Computed values

Task: estimate the diffusion Monte Carlo on cohesion (with LDA's fixed nodes) result for B6P [R-3m].
Answer: DMC cohesive energy 6.01 eV/atom

Task: estimate the diffusion Monte Carlo on cohesion (with LDA's fixed nodes) result for BaAl₂S₄ (barium aluminum sulfide) [Cccm].
Answer: DMC cohesive energy 4.75 eV/atom